Computed values

crystal	case	functional	remark	result
antipolar orthorhombic (Pbca) HfO2 with Ta on 12.5% of the cation sites and compensating vacancies on 3.12% of the cation sites	stress-free, one quasi-random Hf27Ta4O64 cell	r²SCAN+rVV10	-	volume per cation site 32.56 Å³
Mo(HN(CH3)2)N adsorbed on Mo/N-terminated β-Mo2N(001)	-	rev-vdW-DF2	this method missed its lab check; the program warned about an electronic state	formation energy (against Mo(s), CH4(g), NH3(g) and H2(g)) 1.43 eV